Calculations on Hf4Co7Ge6 (space group Im-3m, #229) with LAK yield a density of states within about 0.4 eV of the Fermi energy of 0.367 states/eV per atom.

Calculations on Re7B3 (space group P63mc, #186) with GGA-PBEsol yield a density of states within about 0.4 eV of the Fermi energy of 0.508 states/eV per atom.

Calculations on C replacing B (C_B) (site 2 of 2) in TaZnB4 (space group Pmmm, #47) (3.12% C substitution) with r²SCAN yield a density of states within about 0.4 eV of the Fermi energy of 0.165 states/eV per atom.

Calculations on Hf2Ti5IrSi8 (space group Pm, #6) with GGA-PBEsol yield a density of states within about 0.4 eV of the Fermi energy of 0.478 states/eV per atom.

With LDA+SOC, we obtain for Ga replacing Si (Ga_Si) (site 2 of 3) in Pt2Pd2GeSi3 (space group Pm, #6) (16.7% Ga substitution) a density of states within about 0.4 eV of the Fermi energy of 0.257 states/eV per atom.

With WC, we obtain for Sn substituting for Hf (next to 6 C) in Hf2ZrC2N (space group P3m1) (under +2.4% of biaxial strain in the (0001) plane, 25% Sn) a density of states within about 0.4 eV of the Fermi energy of 0.228 states/eV per atom.

With GGA-PBE, we obtain for Ga replacing Si (Ga_Si) (next to 3 Nb, 5 Si and 2 W) in NbW2MoSi8 (space group Cmmm, #65) (12.5% Ga substitution) a density of states within about 0.4 eV of the Fermi energy of 0.307 states/eV per atom.

With GGA-PBE, we obtain for Ru (space group Fm-3m, #225) a density of states within about 0.4 eV of the Fermi energy of 1.080 states/eV per atom.

With GGA-PBE, we obtain for CeCu2SiGe (space group I4mm, #107) a density of states within about 0.4 eV of the Fermi energy of 1.125 states/eV per atom, a spin polarisation of the electronic states near the Fermi level of 51.92 % and a largest on-site spin moment of 0.533 μ_B.

Calculations on MoReSn2S8 (space group Pmm2) with r²SCAN+rVV10 yield a density of states within about 0.4 eV of the Fermi energy of 0.274 states/eV per atom.

With r²SCAN, we obtain for Mo3ReS5TeSe2 (space group Pm, #6) a density of states within about 0.4 eV of the Fermi energy of 0.257 states/eV per atom.

Calculations on a neutral Nb vacancy in TaNbC2 (space group P-6m2) (32-atom cell) with GGA-PBE (remark: doubtful: the k-mesh, or the interpolation on it, may be too coarse) yield a density of states within about 0.4 eV of the Fermi energy of 0.342 states/eV per atom.

With PW91, we obtain for CeLaFe2Si2 (space group P4mm, #99) a density of states within about 0.4 eV of the Fermi energy of 1.363 states/eV per atom.

Calculations on Al replacing Si (Al_Si) in WGeSi (space group C2/m, #12) (site fraction 1/12) with GGA-PBEsol yield a density of states within about 0.4 eV of the Fermi energy of 0.202 states/eV per atom.

With rev-vdW-DF2, we obtain for a neutral S vacancy defect (Vac_S) (site 2 of 3) in ordered SnS1.5Te0.5 (space group P3m1, #156) (24-atom simulation cell) a density of states within about 0.4 eV of the Fermi energy of 0.334 states/eV per atom.

With BLYP, we obtain for Te replacing Se (Te_Se) (4-fold site) in Ti3Se4 (space group P63/m, #176) (site fraction 1/16) a density of states within about 0.4 eV of the Fermi energy of 0.613 states/eV per atom.

With r²SCAN, we obtain for NiAg3In2 (space group Pm) a density of states within about 0.4 eV of the Fermi energy of 0.383 states/eV per atom.

Calculations on Au replacing Pd (Au_Pd) in C15 Laves phase BaPd2 (site fraction 1/16) with RPBE (remark: doubtful) yield a density of states within about 0.4 eV of the Fermi energy of 0.342 states/eV per atom.

Calculations on I replacing S (I_S) in Hf2SSe2Te (space group P3m1, #156) (site fraction 1/4) with PBE+D3(BJ) (remark: doubtful) yield a density of states within about 0.4 eV of the Fermi energy of 0.260 states/eV per atom.

Calculations on I replacing S (I_S) (next to 3 Mo) in TaMoS4 (space group P-6m2, #187) (site fraction 1/36) with r²SCAN yield a density of states within about 0.4 eV of the Fermi energy of 0.277 states/eV per atom.

Calculations on MnCrIr6Si8 (space group R3, #146) with RPBE yield a density of states within about 0.4 eV of the Fermi energy of 0.490 states/eV per atom, a spin polarisation of the electronic states near the Fermi level of -7.62 % and a largest on-site spin moment of 1.739 μ_B.

With WC, we obtain for Ag replacing Pt (Ag_Pt) in orthorhombic PtSi (25% Ag substitution) a density of states within about 0.4 eV of the Fermi energy of 0.311 states/eV per atom.

With r²SCAN, we obtain for O replacing N (O_N) in TaN (space group P63/mmc, #194) (site fraction 1/18) a density of states within about 0.4 eV of the Fermi energy of 0.083 states/eV per atom.

With r²SCAN, we obtain for RhIrO4 (space group Cmmm) a density of states within about 0.4 eV of the Fermi energy of 0.469 states/eV per atom.

With PBE+D3(BJ), we obtain for Bi replacing Te (Bi_Te) (next to 3 Sc) in ScSbSeTe2 (space group R3m, #160) (site fraction 1/14) (remark: doubtful) a density of states within about 0.4 eV of the Fermi energy of 0.157 states/eV per atom.

With GGA-PBE, we obtain for Al substituting for Si (site 3 of 5) in SnSi5C3Ge3 (space group Pm) (20% Al) (remark: doubtful: the average over energy may be far from the value at the Fermi level itself, and can even change the other way) a density of states within about 0.4 eV of the Fermi energy of 0.103 states/eV per atom.

With WC, we obtain for Hf4Ti4C5 (space group C2/m, #12) a density of states within about 0.4 eV of the Fermi energy of 0.476 states/eV per atom.

Calculations on fcc Cu with GGA-PBE yield a density of states within about 0.4 eV of the Fermi energy of 0.284 states/eV per atom.

With r²SCAN, we obtain for Zn substituting for Al (next to 3 Al, 3 Cu, 3 Ni and 1 Pt) in PtNiCuAl3 (space group R3m) (1 in 12) a density of states within about 0.4 eV of the Fermi energy of 0.486 states/eV per atom.

With r²SCAN, we obtain for a neutral Al antisite on the Cu site (Al_Cu) in AgCuAl (space group Imm2, #44) (27-atom simulation cell) a density of states within about 0.4 eV of the Fermi energy of 0.215 states/eV per atom.

Calculations on S replacing O (S_O) in AgO (space group P42/mmc, #131) (site fraction 1/16) with GGA-PBE yield a density of states within about 0.4 eV of the Fermi energy of 0.492 states/eV per atom.

Calculations on a neutral C vacancy defect (Vac_C) (site 1 of 4) in ZrTa2C3 (space group Pmmm, #47) (24-atom simulation cell) with r²SCAN yield a density of states within about 0.4 eV of the Fermi energy of 0.261 states/eV per atom.